First-principles data

r²SCAN+SOC run on BaSnAs (space group P2₁/m, #11) (remark: doubtful) finished: electronic density of states near the Fermi level (within about 0.2 eV) = 0.436 states/eV per atom